With r2SCAN + T-matrix and Boltzmann transport, we obtain for the point defect Ti_Si in 3C-SiC (neutral) (remark: this method missed its lab check; may not be converged in the phonon mesh) a threshold defect concentration (10% decrease in lattice thermal conductivity κ_lat, 300 K) of 6.5e+18 per cm³ and a threshold defect concentration (50% decrease in lattice thermal conductivity κ_lat, 300 K) of 1.5e+20 per cm³.